Calculated properties

compound; symmetry; functional; remark; result
PtNi3Al4; P4/mmm, tetragonal; PBEsol; -; calculated bandgap 0.0 eV
TaVMoO8; Cm, monoclinic; WC; doubtful: it includes the strain energy of another functional's geometry; E_f -2.4 eV per atom
Ta2Hf2CN3; P-6m2, hexagonal; PET-OMAD-S (machine-learned potential); -; mean atomic volume 11 Å³ per atom
ordered Hg0.5Zn0.5S0.5Se0.5; P3m1, trigonal; PBE+D3; -; calculated bandgap 0.0 eV